With optB88-vdW, we obtain for MgZn4O5 in Cm, No. 8 (remark: doubtful: it includes the strain energy of another functional's geometry) a formation energy of -1.92 eV per atom.

With PBE, we obtain for In4P2AsSb in Cm, No. 8 a formation energy of -0.19 eV per atom.

With r2SCAN, we obtain for Mg2SiGeAs4 in I-4 a formation energy of -0.40 eV per atom.

With LDA, we obtain for Co3NiSi2 in Pm, No. 6 (remark: doubtful: it includes the strain energy of another functional's geometry) a formation energy of -0.48 eV per atom.